scalar-relativistic ωB97M-V gives an isolated pair of neutral S and As atoms (lowest electronic state found, head-on collision, by centre-of-mass energy) (remark: not checked against measurements) a distance of closest approach (at 1 eV) of 1.592 Å, a distance of closest approach (at 3 eV) of 1.539 Å, a distance of closest approach (at 10 eV) of 1.417 Å, a distance of closest approach (at 30 eV) of 1.235 Å, a distance of closest approach (at 100 eV) of 0.969 Å and a distance of closest approach (at 300 eV) of 0.722 Å.
RPBE//r2SCAN+rVV10 gives the etch step (*O)3Si(OSi(CH3)3) + HF(g) → (*O)3SiF + Si(CH3)3(OH)(g) (HF replacing OSi(CH3)3) on amorphous SiO2 surface with OSiMe3 and OH coverages of 2.1 and 2.1 nm⁻², respectively (at the Si that starts bonded to O at 1.59, O at 1.61, O at 1.65 and O at 1.65 Å, whose 1.59 Å bond breaks, 1.45 nm² cell) (remark: r2SCAN+rVV10 missed its lab check on barriers; one patch of a glass that a learned potential made; one site of one small amorphous model) an activation barrier (from the adsorbed state) of 1.19 eV, a transition-state energy (relative to the separated reactants) of 1.04 eV and a reverse barrier (from the adsorbed products) of 1.63 eV.
r2SCAN predicts that layered hexagonal (held flat) AlN with Zn on 6.25% of the cation sites and compensating vacancies on 2.08% of the N sites (stress-free, one quasi-random Al45Zn3N47 cell) (remark: the same calculation in HSE06 missed its lab check) has a theoretical band gap (counting any defect levels) of 1.58 eV.
PBE0-D3(BJ)//ωB97X-D3(BJ) predicts that gaseous MoCl2(NH2) (name: amidodichloromolybdenum) (remark: not checked against measurements) has a vertical ionization energy of 8.58 eV, an adiabatic ionization energy of 8.25 eV, a vertical electron affinity of 0.87 eV, an adiabatic electron affinity of 1.45 eV and an anion vertical detachment energy of 2.65 eV.
r2SCAN with semicore states predicts that a Zn atom (bonded to 4 O at 1.91 to 2.05 Å) in amorphous InGaZnO4 of low density (4.75 g/cm³) (defect-free, quenched sample 2) (remark: such values missed their lab check; a learned potential made the glass) has a quadrupole coupling C_Q of ⁶⁷Zn of -19.0 MHz.
LAK on r2SCAN geometries gives an O atom (bonded to 1 In and 2 Ga; 3.33 Å from the defect) at an O vacancy (charge +2; the missing O was bonded to 2 In and 1 Zn; nearest metals In at 2.5 Å, In at 2.5 Å, Zn at 2.6 Å, Ga at 2.7 Å and Ga at 3.4 Å) in amorphous In-Ga-Zn oxide (In:Ga:Zn = 2:1:1) (remark: such values missed their lab check; a learned potential made the glass) a quadrupole coupling C_Q of ¹⁷O of 5.40 MHz.
PBEsol on rescaled r2SCAN geometries gives a suspended 0.62 nm diameter [110]-oriented nanowire of CuAl2 (space group No. 140) (18 atoms per repeat, as Al12Cu6, 300 K, current along the wire) (remark: not checked against measurements; run without spin, though it may be magnetic) a ballistic conductance (Fermi level shifted by -0.2 eV) of 3.27 G₀, a ballistic conductance (Fermi level shifted by -0.1 eV) of 4.04 G₀, a ballistic conductance (Fermi level shifted by +0.1 eV) of 5.97 G₀ and a ballistic conductance (Fermi level shifted by +0.2 eV) of 5.98 G₀.
r2SCAN predicts that an interstitial boron impurity at a Σ5 [001](310) symmetric tilt boundary in RuAl (CsCl structure) (1.18 solute atoms per nm²) has a shortest B-Ru distance of 2.05 Å, a shortest B-Al distance of 2.33 Å, a Bader charge of the B solute of -0.23 e and an expansion normal to the boundary, relative to the clean one of 0.05 Å.
B2GP-PLYP-D3(BJ)//ωB97X-D3(BJ) predicts that the gas-phase DEA reaction ReF3 + e⁻ → ReF2 + F⁻ (remark: not checked against measurements) has a thermochemical threshold energy at 0 K of 1.35 eV.
HSE06 gives O_i near the a-HfO2/a-In3GaZn2O8 interface (5.9 Å into the amorphous HfO2 from interface 1, bonded to 2 Hf + 1 O at charge +2, bonded to 3 Hf at charge -2) (remark: one site in one model; the glass itself may hold the carrier; includes a wider rearrangement of the stack; the defect moves or rebonds away from this site; not converged with the cell's size; this method missed its lab check; includes rebonding) a mass-weighted displacement ΔQ between the charge states (+2/0) of 18.8 amu^½ Å.
ωB97M-V//r2SCAN+rVV10 gives the reaction N-H* + butanal → N-(butanal·H)* on AlN(0001) with every outermost Al atom capped, 75% by NH2 and 25% by NH3 (1.00 nm² cell) (remark: not checked against measurements; the polar slab has an unscreened field) a reaction energy (from the separated reactants to the adsorbed products) of 0.01 eV.
r2SCAN+rVV10//rev-vdW-DF2 predicts that the reaction 1/2 [Al(N(CH3)2)3]2(g) + 1/3 [CuI]3(g) → Cu(s) + Al(N(CH3)2)2I(g) + CH3NCH2(g) + 1/2 H2(g) (remark: this method missed its lab check, putting depositions too far uphill) has an electronic reaction energy of 1.58 eV, a reaction free energy with each gas at 1 bar (200 °C) of 0.06 eV, a reaction free energy with each gas at 1 bar (300 °C) of -0.22 eV and a reaction free energy with each gas at 1 bar (400 °C) of -0.49 eV.
HSE06 on r2SCAN geometries gives As on In's site at the inversion domain boundary of the type IDB* on (10-10) in InN (space group P63mc) (charge 0) (remark: not checked against measurements; the cell has little or no gap) a segregation energy (on the site nearest the fault plane, negative if bound) of 0.010 eV and a segregation energy (on the lowest site near the fault, negative if bound) of -0.205 eV.
rev-vdW-DF2 predicts that N(CH3)2/HfN(100), Hf/N-terminated surface (1.03 nm² cell) (remark: not checked against measurements; a forced packing, past saturation; the program warned about an electronic state) has a mean formation energy per adsorbate (6.8 per nm², against CH4(g), NH3(g) and H2(g)) of 1.44 eV and a mean formation energy per adsorbate (7.8 per nm², against CH4(g), NH3(g) and H2(g)) of 2.21 eV.
LAK on r2SCAN geometries predicts that an O atom (neighbours Zn at 2.10 Å (which has 5 O), In at 2.10 Å (5 O), In at 2.20 Å (5 O), In at 2.27 Å (6 O); 2.49 Å from the defect) at interstitial H (charge 0; as H on metal; nearest metals Zn at 1.8 Å, In at 2.4 Å, Ga at 2.7 Å, In at 3.0 Å and Ga at 3.1 Å) in amorphous oxide with a metal composition of In:Ga:Zn = 10:1:1 (remark: a learned potential made the glass; this form is never the stable one in HSE06) has a net s spin on the atom (in its PAW sphere) of 0.002 electrons and a net p spin on the atom (in its PAW sphere) of 0.065 electrons.
RPBE//rev-vdW-DF2 predicts that the reaction Al(Me-amd)* → Al* + Me-amd* on Al/Ni-terminated NiAl(110) (Me-amd: N,N'-dimethylacetamidinate) (remark: the saddle has no imaginary mode on a rigid slab; DFT didn't follow the whole path) has an activation barrier from the adsorbed reactant of 2.05 eV.
HISS predicts that a vacant O site near the interface of SiO2 on both polar faces of GaN (4.1 Å into the amorphous SiO2 from interface 2, the N face, (000-1), of GaN against SiO2, at a site bonded to 2 Si) (remark: one site in one model; the same calculation in HSE06 missed its lab check) has an effective correlation energy U (charge +1) of -0.36 eV.
r2SCAN gives the P–H complex (P_Si–H_i) in β-Si3N4 (space group No. 176) (net spin 0 μB at charge +2 and 1 μB at charge +1, in a metastable form at charge +1) (remark: one charge is never the lowest (negative U); the pair isn't bound at some charges; this method missed its lab check) a transition level above valence band (+2/+1) of 3.45 eV and a transition level below conduction band (+2/+1) of 1.54 eV.
rev-vdW-DF2 predicts that 3-layer H-MoTe2 with AbA CaC AbA stacking (sites lettered from the bottom, anions in capitals, doped by two symmetric gates, carriers at 300 K, atoms held fixed) (remark: not checked against measurements) has a share of the carriers on layer 1 from the bottom with 0.3×10¹³ holes per cm² of 0.30, a share of the carriers on layer 2 from the bottom with 0.3×10¹³ holes per cm² of 0.39, a share of the carriers on layer 3 from the bottom with 0.3×10¹³ holes per cm² of 0.30, a share of the carriers on layer 1 from the bottom with 0.3×10¹³ electrons per cm² of 0.23, a share of the carriers on layer 2 from the bottom with 0.3×10¹³ electrons per cm² of 0.55 and a share of the carriers on layer 3 from the bottom with 0.3×10¹³ electrons per cm² of 0.23.
rev-vdW-DF2 gives AlH2(iPr-amd) adsorbed on Al/Co-terminated CoAl(110) (iPr-amd: N,N'-diisopropylacetamidinate) (remark: this method missed its lab check) an adsorption energy (negative if bound) of -3.93 eV and a formation energy (against Al(s), CH4(g), NH3(g) and H2(g)) of 2.29 eV.
r2SCAN on r2SCAN+rVV10 geometries gives the reaction Si-C + NH3 → Si-NH2 + H-C of one molecule with one Si-C bond in amorphous SiOC (9 at.% C, no H, modeled as Si42C10O64) (at one 1.97 Å bond picked as typical, with the attacked Si bonded to 3 O and 1 C, and the leaving C to 4 Si at angles of 100°, 110° and 111° to the bond) (remark: not checked against measurements; the glass is a bond-switching model; other bonds change too) an energy of the molecule beside the bond before it reacts (relative to the free gas and the empty glass) of 1.67 eV.
r2SCAN+rVV10 gives wurtzite AlN co-doped with 12.5% Mg and 12.5% Zr on the cation sublattice, with the dopants filling adjacent basal planes one after another (stress-free, Al36Mg6Zr6N48 cell, single domain) (remark: this method missed its lab check) a piezoelectric constant d33 of 6.0 pm/V, a piezoelectric constant d31 of -2.5 pm/V, a piezoelectric constant d15 of -6.6 pm/V and a piezoelectric constant d33,f of a clamped film (along c) of 4.18 pm/V.
ωB97M-V//ωB97X-D3(BJ) gives the CrO2 + OH dissociation channel of the isolated CrO2(OH) molecule (remark: not checked against measurements; unsure, as CCSD(T) disagrees; the double hybrid and the other functionals disagree) a bond dissociation energy at 0 K of 3.85 eV.
RPBE gives vacancy-mediated Ti diffusion on the W sublattice in body-centered cubic W (path: the lowest for long-range travel) a migration barrier of 1.71 eV.